Within r2SCAN, a substitutional Y dopant (Y_Ge) in alpha-Ge (defect charge -1, lattice constants taken from experiment) is found to have a Q_Ge (Bader, single atom at r = 1.5 Å from the defect centre) of -0.13 e, a 3-atom average of the Ge net atomic charge (Bader) at 2.5 Å from the defect center of -0.23 e, a 3-atom average of the Ge net atomic charge (Bader) at 3.9 Å from the defect center of -0.32 e, a 5-atom average of the Ge net atomic charge (Bader) at 4.0 Å from the defect center of 0.01 e, a 2-atom average of the Ge net atomic charge (Bader) at 4.6 Å from the defect center of 0.00 e and a 5-atom average of the Ge net atomic charge (Bader) at 4.7 Å from the defect center of -0.02 e.
A surface Ge atom (bonded to 3 Si, and to Si of the adsorbate; 0.5 Å below the adsorbate-free surface's top heavy atom) beside reacted SiHCl3 (split into Cl2HSi (on Ge) and Cl (on Si)) on bare Si0.5Ge0.5(100), with buckled dimers (p(2×2)) (coverage 0.82 per nm²) was studied in r2SCAN on r2SCAN+rVV10 geometries (remark: one random arrangement of the alloy; other products may be lower), where its Bader charge on Ge in the ground state equals -0.33 e and its final-state partial charge on Ge from Bader analysis, including the charge of the core hole equals -1.11 e.